Calculations on SrNb2Se6 in P-31m with DFT (PBEsol) yield a frequency of the lowest Γ-point optical mode (negative values denote imaginary frequencies) of -110.3 cm-1, a strong optical absorption onset E_onset at 10 μm⁻¹ of 0.762 eV, a reflectance R at λ = 589 nm of 48.53 %, an index of refraction at 589 nm of 3.089, an imaginary part of the refractive index at 589 nm of 2.699 and an index of refraction at 193 nm of 1.448.

Calculations on IrRhNiAg in Cmm2 with PET-OMat-S (machine-learned potential) yield a frequency of the lowest Γ-point optical mode (negative values denote imaginary frequencies) of -93.49 cm-1.

With vdW-DF2, we obtain for FrLi3S2 in P-3m1 a frequency of the lowest Γ-point optical mode (negative values denote imaginary frequencies) of -36.69 cm-1.

Calculations on C4H12Br4FeAs in F-43m with SevenNet-l3i5+D3(BJ) (machine-learned potential) yield a frequency of the lowest Γ-point optical mode (negative values denote imaginary frequencies) of -160.6 cm-1.

With PET-MAD-S 1.6 (machine-learned potential), we obtain for Cs3RhF6 in R-3 a frequency of the lowest Γ-point optical mode (negative values denote imaginary frequencies) of 51.26 cm-1.

Calculations on FeCoPtNi in Pmmm with EAM (force field) yield a frequency of the lowest Γ-point optical mode (negative values denote imaginary frequencies) of 146.7 cm-1.

With HSE06 hybrid DFT, we obtain for V3Cr3Ge2 in R32 a frequency of the lowest Γ-point optical mode (negative values denote imaginary frequencies) of 150.4 cm-1.

With BLYP, we obtain for Sc6In2ON in P4/mmm a frequency of the lowest Γ-point optical mode (negative values denote imaginary frequencies) of 101.6 cm-1.

Calculations on KAgO2 in C2/m with SevenNet-l3i5 (machine-learned potential) yield a frequency of the lowest Γ-point optical mode (negative values denote imaginary frequencies) of 82.94 cm-1.

With r2SCAN meta-GGA, we obtain for Cu2ZnSiSe2Te2 in C2 a frequency of the lowest Γ-point optical mode (negative values denote imaginary frequencies) of 60.43 cm-1.

Calculations on gamma-ZrH in P42/mmc (+1.6% biaxial strain in the (001) plane) with DFT-LDA yield a frequency of the lowest Γ-point optical mode (negative values denote imaginary frequencies) of 144.0 cm-1.

With HSE06 hybrid DFT, we obtain for AgMnSi in P4/nmm (remark: doubtful) a frequency of the lowest Γ-point optical mode (negative values denote imaginary frequencies) of 49.13 cm-1.

With PET-OMat-S (machine-learned potential), we obtain for HgZnSSe in P6_3mc a frequency of the lowest Γ-point optical mode (negative values denote imaginary frequencies) of 26.39 cm-1.

Calculations on Mn3Co3Al5Ge in Cmm2 with MACE-MPA-0 (machine-learned potential) yield a frequency of the lowest Γ-point optical mode (negative values denote imaginary frequencies) of 143.2 cm-1.

Calculations on Be2C3 in Pnnm with MACE-MPA-0 (machine-learned potential) (remark: doubtful: it relaxed to a cell whose proportions differ from the given one's by over 8%) yield a frequency of the lowest Γ-point optical mode (negative values denote imaginary frequencies) of 193.1 cm-1.

Calculations on KIn6 in Pm-3m with N12 yield a frequency of the lowest Γ-point optical mode (negative values denote imaginary frequencies) of -34.81 cm-1.

With DFT (PBEsol), we obtain for InAl3N4 in Pm (+1% biaxial strain in the (001) plane) a frequency of the lowest Γ-point optical mode (negative values denote imaginary frequencies) of 133.0 cm-1, an average high-frequency dielectric constant of 5.307 and a long-wavelength refractive index n_∞ averaged over polarisation directions of 2.304.

Calculations on C14H8S6 in P21/c (at 3 GPa) with r2SCAN+D3(BJ) yield a frequency of the lowest Γ-point optical mode (negative values denote imaginary frequencies) of 21.05 cm-1.

With PET-OMAD-S (machine-learned potential), we obtain for Y6ScAlN8 in P2/m a frequency of the lowest Γ-point optical mode (negative values denote imaginary frequencies) of -55.42 cm-1.

Calculations on IrSnTe4 in P2/m with rev-vdW-DF2 yield a frequency of the lowest Γ-point optical mode (negative values denote imaginary frequencies) of 65.39 cm-1.

With DFT (PBEsol), we obtain for Cu3NbTe4 in I-42m a frequency of the lowest Γ-point optical mode (negative values denote imaginary frequencies) of 40.71 cm-1.

Calculations on B2PN in Amm2 with rev-vdW-DF2 yield a frequency of the lowest Γ-point optical mode (negative values denote imaginary frequencies) of 121.9 cm-1, a strong optical absorption onset E_onset at 10 μm⁻¹ of 1.821 eV, a reflectance R at λ = 589 nm of 34.26 %, an index of refraction at 589 nm of 3.629, an imaginary part of the refractive index at 589 nm of 0.807 and an index of refraction at 193 nm of 2.255.

With MACE-MPA-0 (machine-learned potential), we obtain for Ga4NAs2Sb in R3m a frequency of the lowest Γ-point optical mode (negative values denote imaginary frequencies) of 39.21 cm-1.

Calculations on Ga4BN2P3 in R3m with PET-OMAD-S (machine-learned potential) yield a frequency of the lowest Γ-point optical mode (negative values denote imaginary frequencies) of -232.4 cm-1.

Calculations on MgGeO2 in I4mm with DFT-LDA yield a frequency of the lowest Γ-point optical mode (negative values denote imaginary frequencies) of 167.2 cm-1.

Calculations on K2S5 in C2/m with MACE-MPA-0 (machine-learned potential) yield a frequency of the lowest Γ-point optical mode (negative values denote imaginary frequencies) of -221.4 cm-1.

With PET-OMat-S (machine-learned potential), we obtain for Ni4Co4Si3Ge in Pm a frequency of the lowest Γ-point optical mode (negative values denote imaginary frequencies) of 116.5 cm-1.

Calculations on Cu2HgGeOTe3 in Cm with MACE-MPA-0 (machine-learned potential) yield a frequency of the lowest Γ-point optical mode (negative values denote imaginary frequencies) of 41.54 cm-1.

With SevenNet-l3i5 (machine-learned potential), we obtain for SrCaCu4O6 in P2_1/m a frequency of the lowest Γ-point optical mode (negative values denote imaginary frequencies) of 57.19 cm-1.

Calculations on BaSiBr6 in Fm-3m with PET-MAD-S 1.6 (machine-learned potential) yield a frequency of the lowest Γ-point optical mode (negative values denote imaginary frequencies) of -38.20 cm-1.

Calculations on α-Mg2V2O7 (uniaxial [010] strain of -3%, laterally clamped) with DFT (PBEsol) yield a frequency of the lowest Γ-point optical mode (negative values denote imaginary frequencies) of 106.6 cm-1.

With PET-OMat-S (machine-learned potential), we obtain for Ta2MoGe2Si4 in C222 a frequency of the lowest Γ-point optical mode (negative values denote imaginary frequencies) of 114.3 cm-1.